* cation-codoped polar orthorhombic HfO2 containing Al (3.12% of cation sites) and Nb (3.12% of cation sites), fully relaxed (zero stress), one Hf30AlNbO64 SQS realization, single ferroelectric domain, Voigt axes 1 ∥ long lattice vector and 3 ∥ P counted from fluorite: DFT (LDA) (remark: not checked against measurements) elastic constant C11 410 GPa, elastic constant C22 411 GPa, elastic constant C33 402 GPa, elastic constant C23 138 GPa, elastic constant C13 126 GPa, elastic constant C12 161 GPa
* nitrogen substituting for oxygen in amorphous indium gallium zinc oxide (In:Ga:Zn = 10:1:1), charge -1, as a nitride ion, with N bonded to In at 2.11 Å, In at 2.11 Å, In at 2.14 Å, In at 2.14 Å: DFT (r2SCAN) (remark: a learned potential made the glass) maximum harmonic wavenumber ν̃_max of the defect atoms, host held fixed 628 cm-1, net charge on that N (Bader partitioning) -1.54 e
* polar orthorhombic (Pca21) HfO2 with Eu on 12.5% of the cation sites and compensating vacancies on 3.12% of the O sites, fully relaxed (zero stress), one Hf28Eu4O62 SQS realization, single ferroelectric domain, Voigt axes 1 ∥ long lattice vector and 3 ∥ P counted from fluorite: DFT (r2SCAN) (remark: not checked against measurements) elastic constant C11 325 GPa, elastic constant C22 373 GPa, elastic constant C33 378 GPa, elastic constant C23 130 GPa, elastic constant C13 108 GPa, elastic constant C12 138 GPa
* gaseous BClI, name: chloroiodoboron: ωB97M-V//ωB97X-D3(BJ) ΔE_relax (cation, neutral geometry → cation geometry) -1.28 eV, anion relaxation energy (E_relaxed − E_neutral geometry) -0.80 eV
* adsorbed Ru monomer on compressively strained W(110) (3%, biaxial): r²SCAN+rVV10 (remark: this method missed its lab check on metal adatoms) adsorption energy referenced to the isolated gas-phase atom (negative if bound) -6.591 eV
* aqueous oxidation of the Si-H bond of SiH-H on an edge of a ten-atom cage cut from silicon and capped with H, as on a (100) face (a cluster model of silicon) by peracetic acid, explicit solvation by 3 extra waters, 1 molar etchant, oxidation in more than one elementary step: ωB97M-V/C-PCM//B3LYP-D4 (remark: this method missed its lab check; in ωB97M-V/SMD it lies below a neighboring minimum, so is no barrier from that side) G(TS1) − ΣG(isolated reactants) at 25 °C (Si–O bond formation and 2 H transfers) 100.8 kJ mol⁻¹
* an O vacancy in amorphous Ga-Zn oxide (Ga:Zn = 5:1), mean over sites: hybrid DFT (HSE06) (remark: a learned potential made the glass; probably too shallow; leaves out levels buried in the valence band, so may be too shallow) filled Kohn-Sham defect level relative to the conduction band minimum, charge 0 -2.42 eV
* polar orthorhombic (Pca21) HfO2 with Ga on 12.5% of the cation sites and Nb on 12.5% of the cation sites, stress-free, one quasi-random Hf24Ga4Nb4O64 cell, single domain, axis 1 the long one and 3 along the polarization as counted from fluorite: DFT (LDA) (remark: not checked against measurements; functionals disagree widely) e33 -1.72 C m⁻²